Relaxed structures from a DFT study of an ordered alloy with Zr on 1 of 16 Mo sites in Mo (Im-3m); neutral Mo15Zr cell of symmetry Pm-3m, in tension along [100]

They can include metastable forms, forms that only their symmetry keeps from distorting, and reference structures, such as a clean host or a free molecule. Many lattices were held, and may come from another functional.

The crystal with its guest (Mo15Zr), relaxed in r2SCAN with the lattice free:
{"group": "Pm-3m", "cell": {"a": 6.343}, "sites": [["Mo", "1b", 0.5, 0.5, 0.5], ["Mo", "3c", 0, 0.5, 0.5], ["Mo", "3d", 0, 0, 0.5], ["Mo", "8g", 0.2533, 0.2533, 0.2533], ["Zr", "1a", 0, 0, 0]]}

The crystal with its guest (Mo15Zr), relaxed in r2SCAN with its tensile strain held at 1% and its other strains free:
{"group": "P4/mmm", "cell": {"a": 6.327, "c": 6.407}, "sites": [["Mo", "1b", 0, 0, 0.5], ["Mo", "1c", 0.5, 0.5, 0], ["Mo", "1d", 0.5, 0.5, 0.5], ["Mo", "2e", 0, 0.5, 0.5], ["Mo", "2f", 0, 0.5, 0], ["Mo", "8r", 0.2533, 0.2533, 0.2535], ["Zr", "1a", 0, 0, 0]]}

The crystal with its guest (Mo15Zr), relaxed in r2SCAN with its tensile strain held at 2.5% and its other strains free:
{"group": "P4/mmm", "cell": {"a": 6.303, "c": 6.502}, "sites": [["Mo", "1b", 0, 0, 0.5], ["Mo", "1c", 0.5, 0.5, 0], ["Mo", "1d", 0.5, 0.5, 0.5], ["Mo", "2e", 0, 0.5, 0.5], ["Mo", "2f", 0, 0.5, 0], ["Mo", "8r", 0.2532, 0.2532, 0.2539], ["Zr", "1a", 0, 0, 0]]}

The crystal with its guest (Mo15Zr), relaxed in r2SCAN with its tensile strain held at 5% and its other strains free:
{"group": "P4/mmm", "cell": {"a": 6.265, "c": 6.66}, "sites": [["Mo", "1b", 0, 0, 0.5], ["Mo", "1c", 0.5, 0.5, 0], ["Mo", "1d", 0.5, 0.5, 0.5], ["Mo", "2e", 0, 0.5, 0.5], ["Mo", "2f", 0, 0.5, 0], ["Mo", "8r", 0.2531, 0.2531, 0.2547], ["Zr", "1a", 0, 0, 0]]}

The crystal with its guest (Mo15Zr), relaxed in r2SCAN with its tensile strain held at 7.5% and its other strains free:
{"group": "P4/mmm", "cell": {"a": 6.227, "c": 6.819}, "sites": [["Mo", "1b", 0, 0, 0.5], ["Mo", "1c", 0.5, 0.5, 0], ["Mo", "1d", 0.5, 0.5, 0.5], ["Mo", "2e", 0, 0.5, 0.5], ["Mo", "2f", 0, 0.5, 0], ["Mo", "8r", 0.253, 0.253, 0.2557], ["Zr", "1a", 0, 0, 0]]}

The crystal with its guest (Mo15Zr), relaxed in r2SCAN with its tensile strain held at 10% and its other strains free:
{"group": "P4/mmm", "cell": {"a": 6.187, "c": 6.977}, "sites": [["Mo", "1b", 0, 0, 0.5], ["Mo", "1c", 0.5, 0.5, 0], ["Mo", "1d", 0.5, 0.5, 0.5], ["Mo", "2e", 0, 0.5, 0.5], ["Mo", "2f", 0, 0.5, 0], ["Mo", "8r", 0.2529, 0.2529, 0.257], ["Zr", "1a", 0, 0, 0]]}

The crystal with its guest (Mo15Zr), relaxed in r2SCAN with its tensile strain held at 15% and its other strains free:
{"group": "P4/mmm", "cell": {"a": 6.083, "c": 7.295}, "sites": [["Mo", "1b", 0, 0, 0.5], ["Mo", "1c", 0.5, 0.5, 0], ["Mo", "1d", 0.5, 0.5, 0.5], ["Mo", "2e", 0, 0.5, 0.5], ["Mo", "2f", 0, 0.5, 0], ["Mo", "8r", 0.2526, 0.2526, 0.2637], ["Zr", "1a", 0, 0, 0]]}

The crystal with its guest (Mo15Zr), relaxed in r2SCAN with its tensile strain held at 12.5% and its other strains free:
{"group": "P4/mmm", "cell": {"a": 6.138, "c": 7.136}, "sites": [["Mo", "1b", 0, 0, 0.5], ["Mo", "1c", 0.5, 0.5, 0], ["Mo", "1d", 0.5, 0.5, 0.5], ["Mo", "2e", 0, 0.5, 0.5], ["Mo", "2f", 0, 0.5, 0], ["Mo", "8r", 0.2527, 0.2527, 0.2599], ["Zr", "1a", 0, 0, 0]]}

The crystal with its guest (Mo15Zr), relaxed in r2SCAN with its tensile strain held at 11.25% and its other strains free:
{"group": "P4/mmm", "cell": {"a": 6.163, "c": 7.057}, "sites": [["Mo", "1b", 0, 0, 0.5], ["Mo", "1c", 0.5, 0.5, 0], ["Mo", "1d", 0.5, 0.5, 0.5], ["Mo", "2e", 0, 0.5, 0.5], ["Mo", "2f", 0, 0.5, 0], ["Mo", "8r", 0.2528, 0.2528, 0.2583], ["Zr", "1a", 0, 0, 0]]}

The crystal with its guest (Mo15Zr), relaxed in r2SCAN with its tensile strain held at 17.5% and its other strains free:
{"group": "P4/mmm", "cell": {"a": 6.028, "c": 7.453}, "sites": [["Mo", "1b", 0, 0, 0.5], ["Mo", "1c", 0.5, 0.5, 0], ["Mo", "1d", 0.5, 0.5, 0.5], ["Mo", "2e", 0, 0.5, 0.5], ["Mo", "2f", 0, 0.5, 0], ["Mo", "8r", 0.2527, 0.2527, 0.2673], ["Zr", "1a", 0, 0, 0]]}

The crystal with its guest (Mo15Zr), relaxed in PBEsol with the lattice free:
{"group": "Pm-3m", "cell": {"a": 6.298}, "sites": [["Mo", "1b", 0.5, 0.5, 0.5], ["Mo", "3c", 0, 0.5, 0.5], ["Mo", "3d", 0, 0, 0.5], ["Mo", "8g", 0.253, 0.253, 0.253], ["Zr", "1a", 0, 0, 0]]}

The crystal with its guest (Mo15Zr), relaxed in PBEsol with its tensile strain held at 1% and its other strains free:
{"group": "P4/mmm", "cell": {"a": 6.282, "c": 6.361}, "sites": [["Mo", "1b", 0, 0, 0.5], ["Mo", "1c", 0.5, 0.5, 0], ["Mo", "1d", 0.5, 0.5, 0.5], ["Mo", "2e", 0, 0.5, 0.5], ["Mo", "2f", 0, 0.5, 0], ["Mo", "8r", 0.2529, 0.2529, 0.2532], ["Zr", "1a", 0, 0, 0]]}

The crystal with its guest (Mo15Zr), relaxed in PBEsol with its tensile strain held at 2.5% and its other strains free:
{"group": "P4/mmm", "cell": {"a": 6.257, "c": 6.456}, "sites": [["Mo", "1b", 0, 0, 0.5], ["Mo", "1c", 0.5, 0.5, 0], ["Mo", "1d", 0.5, 0.5, 0.5], ["Mo", "2e", 0, 0.5, 0.5], ["Mo", "2f", 0, 0.5, 0], ["Mo", "8r", 0.2529, 0.2529, 0.2536], ["Zr", "1a", 0, 0, 0]]}

The crystal with its guest (Mo15Zr), relaxed in PBEsol with its tensile strain held at 5% and its other strains free:
{"group": "P4/mmm", "cell": {"a": 6.219, "c": 6.613}, "sites": [["Mo", "1b", 0, 0, 0.5], ["Mo", "1c", 0.5, 0.5, 0], ["Mo", "1d", 0.5, 0.5, 0.5], ["Mo", "2e", 0, 0.5, 0.5], ["Mo", "2f", 0, 0.5, 0], ["Mo", "8r", 0.2528, 0.2528, 0.2544], ["Zr", "1a", 0, 0, 0]]}

The crystal with its guest (Mo15Zr), relaxed in PBEsol with its tensile strain held at 7.5% and its other strains free:
{"group": "P4/mmm", "cell": {"a": 6.18, "c": 6.771}, "sites": [["Mo", "1b", 0, 0, 0.5], ["Mo", "1c", 0.5, 0.5, 0], ["Mo", "1d", 0.5, 0.5, 0.5], ["Mo", "2e", 0, 0.5, 0.5], ["Mo", "2f", 0, 0.5, 0], ["Mo", "8r", 0.2527, 0.2527, 0.2555], ["Zr", "1a", 0, 0, 0]]}

The crystal with its guest (Mo15Zr), relaxed in PBEsol with its tensile strain held at 10% and its other strains free:
{"group": "P4/mmm", "cell": {"a": 6.138, "c": 6.928}, "sites": [["Mo", "1b", 0, 0, 0.5], ["Mo", "1c", 0.5, 0.5, 0], ["Mo", "1d", 0.5, 0.5, 0.5], ["Mo", "2e", 0, 0.5, 0.5], ["Mo", "2f", 0, 0.5, 0], ["Mo", "8r", 0.2526, 0.2526, 0.257], ["Zr", "1a", 0, 0, 0]]}

The crystal with its guest (Mo15Zr), relaxed in PBEsol with its tensile strain held at 15% and its other strains free:
{"group": "P4/mmm", "cell": {"a": 6.032, "c": 7.243}, "sites": [["Mo", "1b", 0, 0, 0.5], ["Mo", "1c", 0.5, 0.5, 0], ["Mo", "1d", 0.5, 0.5, 0.5], ["Mo", "2e", 0, 0.5, 0.5], ["Mo", "2f", 0, 0.5, 0], ["Mo", "8r", 0.2525, 0.2525, 0.264], ["Zr", "1a", 0, 0, 0]]}

The crystal with its guest (Mo15Zr), relaxed in PBEsol with its tensile strain held at 12.5% and its other strains free:
{"group": "P4/mmm", "cell": {"a": 6.087, "c": 7.086}, "sites": [["Mo", "1b", 0, 0, 0.5], ["Mo", "1c", 0.5, 0.5, 0], ["Mo", "1d", 0.5, 0.5, 0.5], ["Mo", "2e", 0, 0.5, 0.5], ["Mo", "2f", 0, 0.5, 0], ["Mo", "8r", 0.2525, 0.2525, 0.2603], ["Zr", "1a", 0, 0, 0]]}

The crystal with its guest (Mo15Zr), relaxed in PBEsol with its tensile strain held at 11.25% and its other strains free:
{"group": "P4/mmm", "cell": {"a": 6.113, "c": 7.007}, "sites": [["Mo", "1b", 0, 0, 0.5], ["Mo", "1c", 0.5, 0.5, 0], ["Mo", "1d", 0.5, 0.5, 0.5], ["Mo", "2e", 0, 0.5, 0.5], ["Mo", "2f", 0, 0.5, 0], ["Mo", "8r", 0.2525, 0.2525, 0.2586], ["Zr", "1a", 0, 0, 0]]}

The crystal with its guest (Mo15Zr), relaxed in RPBE with the lattice free:
{"group": "Pm-3m", "cell": {"a": 6.392}, "sites": [["Mo", "1b", 0.5, 0.5, 0.5], ["Mo", "3c", 0, 0.5, 0.5], ["Mo", "3d", 0, 0, 0.5], ["Mo", "8g", 0.2532, 0.2532, 0.2532], ["Zr", "1a", 0, 0, 0]]}

The crystal with its guest (Mo15Zr), relaxed in RPBE with its tensile strain held at 1% and its other strains free:
{"group": "P4/mmm", "cell": {"a": 6.376, "c": 6.456}, "sites": [["Mo", "1b", 0, 0, 0.5], ["Mo", "1c", 0.5, 0.5, 0], ["Mo", "1d", 0.5, 0.5, 0.5], ["Mo", "2e", 0, 0.5, 0.5], ["Mo", "2f", 0, 0.5, 0], ["Mo", "8r", 0.2532, 0.2532, 0.2535], ["Zr", "1a", 0, 0, 0]]}

The crystal with its guest (Mo15Zr), relaxed in RPBE with its tensile strain held at 2.5% and its other strains free:
{"group": "P4/mmm", "cell": {"a": 6.351, "c": 6.552}, "sites": [["Mo", "1b", 0, 0, 0.5], ["Mo", "1c", 0.5, 0.5, 0], ["Mo", "1d", 0.5, 0.5, 0.5], ["Mo", "2e", 0, 0.5, 0.5], ["Mo", "2f", 0, 0.5, 0], ["Mo", "8r", 0.2531, 0.2531, 0.2539], ["Zr", "1a", 0, 0, 0]]}

The crystal with its guest (Mo15Zr), relaxed in RPBE with its tensile strain held at 5% and its other strains free:
{"group": "P4/mmm", "cell": {"a": 6.313, "c": 6.712}, "sites": [["Mo", "1b", 0, 0, 0.5], ["Mo", "1c", 0.5, 0.5, 0], ["Mo", "1d", 0.5, 0.5, 0.5], ["Mo", "2e", 0, 0.5, 0.5], ["Mo", "2f", 0, 0.5, 0], ["Mo", "8r", 0.253, 0.253, 0.2547], ["Zr", "1a", 0, 0, 0]]}

The crystal with its guest (Mo15Zr), relaxed in RPBE with its tensile strain held at 7.5% and its other strains free:
{"group": "P4/mmm", "cell": {"a": 6.274, "c": 6.872}, "sites": [["Mo", "1b", 0, 0, 0.5], ["Mo", "1c", 0.5, 0.5, 0], ["Mo", "1d", 0.5, 0.5, 0.5], ["Mo", "2e", 0, 0.5, 0.5], ["Mo", "2f", 0, 0.5, 0], ["Mo", "8r", 0.2529, 0.2529, 0.2558], ["Zr", "1a", 0, 0, 0]]}

The crystal with its guest (Mo15Zr), relaxed in RPBE with its tensile strain held at 10% and its other strains free:
{"group": "P4/mmm", "cell": {"a": 6.232, "c": 7.032}, "sites": [["Mo", "1b", 0, 0, 0.5], ["Mo", "1c", 0.5, 0.5, 0], ["Mo", "1d", 0.5, 0.5, 0.5], ["Mo", "2e", 0, 0.5, 0.5], ["Mo", "2f", 0, 0.5, 0], ["Mo", "8r", 0.2528, 0.2528, 0.2573], ["Zr", "1a", 0, 0, 0]]}

The crystal with its guest (Mo15Zr), relaxed in RPBE with its tensile strain held at 15% and its other strains free:
{"group": "P4/mmm", "cell": {"a": 6.126, "c": 7.351}, "sites": [["Mo", "1b", 0, 0, 0.5], ["Mo", "1c", 0.5, 0.5, 0], ["Mo", "1d", 0.5, 0.5, 0.5], ["Mo", "2e", 0, 0.5, 0.5], ["Mo", "2f", 0, 0.5, 0], ["Mo", "8r", 0.2526, 0.2526, 0.2644], ["Zr", "1a", 0, 0, 0]]}

The crystal with its guest (Mo15Zr), relaxed in RPBE with its tensile strain held at 12.5% and its other strains free:
{"group": "P4/mmm", "cell": {"a": 6.181, "c": 7.191}, "sites": [["Mo", "1b", 0, 0, 0.5], ["Mo", "1c", 0.5, 0.5, 0], ["Mo", "1d", 0.5, 0.5, 0.5], ["Mo", "2e", 0, 0.5, 0.5], ["Mo", "2f", 0, 0.5, 0], ["Mo", "8r", 0.2526, 0.2526, 0.2607], ["Zr", "1a", 0, 0, 0]]}

The crystal with its guest (Mo15Zr), relaxed in RPBE with its tensile strain held at 11.25% and its other strains free:
{"group": "P4/mmm", "cell": {"a": 6.207, "c": 7.111}, "sites": [["Mo", "1b", 0, 0, 0.5], ["Mo", "1c", 0.5, 0.5, 0], ["Mo", "1d", 0.5, 0.5, 0.5], ["Mo", "2e", 0, 0.5, 0.5], ["Mo", "2f", 0, 0.5, 0], ["Mo", "8r", 0.2527, 0.2527, 0.2589], ["Zr", "1a", 0, 0, 0]]}
